Computed values

At the PBEsol+D3 level, rhombohedral K2BiSbO6 in R3 shows a V/N of 16.4 A^3/atom.
At the PBEsol level, a (010)-cut slab of Hg2ZnTe3 (approximately 13 Å thick, {110} in cubic notation) shows a conduction band minimum below the vacuum level of 4.11 eV.
According to PW91, the (110) facet of chalcopyrite AgAlS2 (4.0 Å slab) has a conduction band minimum below the vacuum level of 3.74 eV.
According to PBE, a (100)-cut slab of TaWGe2Si2 (approximately 8 Å thick, indexed in the unit cell of the ordered structure) has an electronic DOS in a window of about ±0.2 eV centered on the Fermi energy of 0.683 states/eV per atom.
At the PBEsol level, Ga substituting for Si in tetragonal WSi2 in I4/mmm (under -0.5% of biaxial strain in the (001) plane, 5.56% Ga) shows a lattice parameter a of 3.188 Å, a lattice parameter c of 7.877 Å, a mean distance between the dopant and its 10 nearest neighbours of 2.632 Å and a relative variation of the volume per atom of 0.537 %.
According to LDA, MgZnSi2P4 in P21 (remark: doubtful: it includes the strain energy of another functional's geometry) has a ΔE_f of -0.35 eV atom⁻¹.
According to SCAN, the (001) facet of scheelite-type NaO4I in I41/a (14.7 Å slab) (remark: doubtful: it includes the strain energy of another functional's geometry) has an E_surf of 0.27 J/m2.
At the HSE06 level, a neutral Sn vacancy (next to 4 Si) in Sn2GeSi5 in Amm2 (32-atom cell) (remark: doubtful: the cell, or its vacuum, may be too small for this result) shows a calculated largest energy gap near the Fermi level of 0.434 eV and a calculated HOMO-LUMO gap of 0.434 eV.